{"formula": "CaCrTi(PO4)3", "sg": "R3c", "xc": "r²SCAN+U", "electrons per atom (filled shells, O 2p)": 5.0, "band centre from the valence band top (filled shells, O 2p) [eV]": -3.55}
{"formula": "NbRh4Ga3", "sg": "Pmma", "xc": "r²SCAN", "electrons per atom (filled shells, Ga 4p)": 2.1, "band centre from the Fermi level (filled shells, Ga 4p) [eV]": -4.36}
{"formula": "Fe(NH3)2C2O4", "sg": "#15", "xc": "r²SCAN+U+rVV10", "electrons per atom (filled shells, N 2p)": 4.4, "band centre from the valence band top (filled shells, N 2p) [eV]": -6.29, "electrons per atom (filled shells, H 1s)": 0.4, "band centre from the valence band top (filled shells, H 1s) [eV]": -7.68}
{"formula": "Zr2Nb", "sg": "P4/nmm", "xc": "r²SCAN", "electrons per atom (filled shells, Zr 4d)": 3.1, "band centre from the Fermi level (filled shells, Zr 4d) [eV]": -1.36, "electrons per atom (filled shells, Nb 4d)": 4.3, "band centre from the Fermi level (filled shells, Nb 4d) [eV]": -1.66}
{"formula": "ordered Mg0.5Zn0.5O", "sg": "#33", "xc": "r²SCAN", "electrons per atom (filled shells, Zn 3d)": 9.9, "band centre from the valence band top (filled shells, Zn 3d) [eV]": -4.03, "electrons per atom (filled shells, O 2p)": 5.5, "band centre from the valence band top (filled shells, O 2p) [eV]": -2.12}
{"formula": "AgV2O6H", "sg": "#15", "xc": "r²SCAN", "electrons per atom (filled shells, H 1s)": 0.3, "band centre from the valence band top (filled shells, H 1s) [eV]": -7.45}
{"formula": "Ca4GaP", "sg": "#123", "xc": "r²SCAN", "electrons per atom (filled shells, Ga 4s)": 1.6, "band centre from the Fermi level (filled shells, Ga 4s) [eV]": -5.68, "electrons per atom (filled shells, Ga 4p)": 4.1, "band centre from the Fermi level (filled shells, Ga 4p) [eV]": -0.76, "electrons per atom (filled shells, P 3p)": 5.0, "band centre from the Fermi level (filled shells, P 3p) [eV]": -2.79}
{"formula": "YbOsB4", "sg": "Pbam", "xc": "r²SCAN", "electrons per atom (filled shells, B 2p)": 2.4, "band centre from the Fermi level (filled shells, B 2p) [eV]": -4.97}